Simulation summary

We ran DFT-PBEsol on the (100) surface of EuHBr in P4/nmm, #129 (4.1 Å thick) and found that its CBM depth below vacuum is 2.92 eV.
We ran TASK on a free-standing 2D crystal of ordered WSe1.5Te0.5 in P2/m, #10 (number of layers: 2) and found that its CBM depth below vacuum is 3.06 eV.
We ran LAK on the (010) surface of YO2 in C2/m (7.4 Å film) and found that its CBM depth below vacuum is 1.35 eV.
When the (110) surface of Zr2N2O in C2/m, #12 (11.7 Å thick) is calculated with DFT-r2SCAN, the CBM depth below vacuum is 3.03 eV.
We ran rVV10 on a free-standing 2D crystal of HfSn2Se6 in R-3, #148 (number of layers: 2) and found that its CBM depth below vacuum is 5.91 eV.
When the (11-20) surface of RbAlSbH in R3m, #160 (4.4 Å thick) is calculated with TASK, the CBM depth below vacuum is 1.11 eV.
We ran DFT-HSE06 on the (100) surface of H2V2O5 in C2/m, #12 (6.0 Å thick) and found that its CBM depth below vacuum is 4.44 eV.
We ran r2SCAN+SOC on the (10-10) surface of Cs2SnCl6 in P-3m1, #164 (12.5 Å thick) and found that its CBM depth below vacuum is 3.26 eV.
We ran optB86b-vdW on the (100) surface of Sn2Te5 in C2/m, #12 (17.5 Å thick) and found that its CBM depth below vacuum is 4.02 eV.
We ran DFT-r2SCAN on the (001) surface of VOF in Pnma, #62 (10.3 Å thick) and found that its CBM depth below vacuum is 4.79 eV.
We ran r2SCAN+SOC on the (010) surface of Li2UTe3 in C2/m (6.4 Å film) and found that its CBM depth below vacuum is 4.18 eV.
We ran r2SCAN+D3(BJ)-ATM on the (110) surface of Cu2Ge3O8 in C2/m, #12 (9.7 Å thick) (remark: not the ground state) and found that its CBM depth below vacuum is 5.86 eV.
We ran HSEsol on a sheet of LaTlI in P-3m1 (2 layers) and found that its CBM depth below vacuum is 3.63 eV.
When a sheet of WMoS2Se2 in C2/m (1 layer) is calculated with vdW-DF3-opt2 (remark: doubtful), the CBM depth below vacuum is 3.73 eV.
When the (010) surface of RhNbO4 in P2/c, #13 (5.7 Å thick) is calculated with DFT-PBEsol, the CBM depth below vacuum is 5.81 eV.
When a sheet of In4Se3S is calculated with DFT-PBEsol (remark: doubtful), the CBM depth below vacuum is 4.44 eV.
We ran TASK on the (11-20) surface of SrGaSiH in P3m1, #156 (8.3 Å thick) and found that its CBM depth below vacuum is 2.85 eV.
When the (010) surface of Sc2InN3 in Pmmn (6.8 Å film) is calculated with HSEsol, the CBM depth below vacuum is 2.26 eV.
When a sheet of WMo2S5Te in Cm (2 layers) is calculated with HSE12s (remark: doubtful), the CBM depth below vacuum is 3.66 eV.
We ran BEEF-vdW on the (100) surface of NaMg2InSe4 in I-42m, #121 (12.5 Å thick) and found that its CBM depth below vacuum is 4.51 eV.
When a free-standing 2D crystal of Sr2TeBr2 in R-3m, #166 (number of layers: 2) is calculated with r2SCAN+D3(BJ), the CBM depth below vacuum is 2.83 eV.
We ran DFT-PBEsol on the (100) surface of ordered ZnS0.6Se0.4 in Imm2, #44 (7.7 Å thick) and found that its CBM depth below vacuum is 3.67 eV.
When the (100) surface of ordered In0.2Ga0.8Sb in Imm2, #44 (4.4 Å thick) is calculated with DFT-r2SCAN, the CBM depth below vacuum is 3.83 eV.
When a free-standing 2D crystal of ordered W0.5Mo0.5STe in P2/m, #10 (layer number N = 1) is calculated with SCAN+rVV10 (remark: doubtful), the CBM depth below vacuum is 3.22 eV.